Calculations on gaseous CoCl2(PMe3) with ωB97M(2)//PBE0-D3(BJ) (remark: a ground state's spin is unsure) yield a spin-state splitting E$_{BS}$-doublet − E$_{quartet}$ of -5.7 kJ/mol.